First-principles data

crystal & symmetry & method & remark & Pugh's ratio B/G & longitudinal acoustic velocity [km s⁻¹] & transverse acoustic velocity [km s⁻¹] & average elastic wave velocity v$_m$ [km s⁻¹] & Debye temperature (Θ$_D$) [K] & lower limit of lattice thermal conductivity [W/(m·K)] \\
\hline
Zr$_7$Te & Fm$\bar{3}$m, cubic & DFT-r2SCAN & metallic, and in good metals electrons carry most of the heat & 2.69 & 4.52 & 2.25 & 2.53 & 266 & 0.63 \\